DFT results

Compound	Symmetry	System	Method	Remark	Result
cubic Al$_{4}$Sb$_{3}$As	P$\bar{4}$3m	substitutional Ti impurity at the Al site, ordered alloy, at the chemical-potential limit that minimizes the defect formation energy, μ_Ti = -1.17 eV and μ_Al = -0.2 eV referenced to the elements	r²SCAN+rVV10 with HSE06 band edges	not checked against measurements	E$_{form}$ at the VBM (q = +1) 1.25 eV; E$_{form}$ at the VBM (q = 0) 1.81 eV; E$_{form}$ at the VBM (q = -1) 3.03 eV; E$_{form}$ at the VBM (q = -2) 5.21 eV; defect formation energy at mid-gap 1.81 eV
rhombohedral InSe	-	Pd in an interstitial position, at the chemical-potential limit giving the lowest formation energy, Δμ(Pd) = -0.61 eV (elemental reference)	r²SCAN+rVV10 with HSE06 band edges	a lower state may be missing; not checked against measurements	E$_{form}$ at the VBM (q = +1) 0.71 eV; E$_{form}$ at the VBM (q = 0) 0.87 eV; defect formation energy at mid-gap 0.87 eV
cubic Zn$_{4}$SeS$_{3}$	P$\bar{4}$3m	substitutional Co impurity at the Zn site, ordered alloy, at the chemical-potential limit that minimizes the defect formation energy, μ_Co = 0 eV and μ_Zn = -0.91 eV referenced to the elements	r²SCAN with HSE06 band edges	not converged with the cell's size; not checked against measurements	E$_{form}$ at the VBM (q = +1) 0.10 eV
anosovite-type Ta$_{3}$N$_{5}$	-	substitutional Rh impurity at the Ta site, site 8f (6 N, ⟨d⟩ = 2.09 Å), Δμ(Rh) = -0.3 eV, Δμ(Ta) = -1.68 eV	r²SCAN with HSE06 band edges	an unsure finite-size correction; not checked against measurements	E$_{form}$ at the VBM (q = +6) 1.91 eV
2H-MoTe2	P63/mmc	Co on Mo's site, in the growth that favours it most, with chemical potentials relative to the elements of 0 eV for Co and -0.3 eV for Mo	r²SCAN+rVV10 with HSE06 band edges	the defect may not keep this charge in a larger cell; not checked against measurements	E$_{form}$ at the VBM (q = +2) 1.61 eV